| Compound | System | Method | Remark | Total electron-impact ionization cross section at 12 eV [Å²] | Total electron-impact ionization cross section at 15 eV [Å²] | Total electron-impact ionization cross section at 20 eV [Å²] | Total electron-impact ionization cross section at 30 eV [Å²] | Total electron-impact ionization cross section at 50 eV [Å²] | Total electron-impact ionization cross section at 70 eV [Å²] |
|---|---|---|---|---|---|---|---|---|---|
| gaseous TiCl4(NMe3) | name: tetrachloro(trimethylamine)titanium | binary-encounter-Bethe (BEB) theory on Hartree-Fock orbitals with an ωB97M-V threshold | not checked against measurements; Hartree-Fock's electronic state may differ from DFT's | 0.453 | 2.50 | 8.30 | 16.5 | 23.5 | 25.0 |
| gaseous MgBr2 | name: magnesium dibromide | binary-encounter-Bethe (BEB) theory on Hartree-Fock orbitals with an ωB97M-V threshold | not checked against measurements | 0.547 | 2.75 | 5.77 | 8.94 | 10.8 | 10.7 |
| gaseous InF3(SMe2) | name: (dimethyl sulfide)trifluoroindium | binary-encounter-Bethe (BEB) theory on Hartree-Fock orbitals with an ωB97M-V threshold | not checked against measurements | 0.115 | 0.523 | 2.79 | 7.21 | 11.9 | 13.6 |
| gaseous WSF4 | name: tetrafluorosulfidotungsten | binary-encounter-Bethe (BEB) theory on Hartree-Fock orbitals with an ωB97M-V threshold | not checked against measurements; Hartree-Fock's electronic state may differ from DFT's | 0.0616 | 0.671 | 1.95 | 5.08 | 8.28 | 9.50 |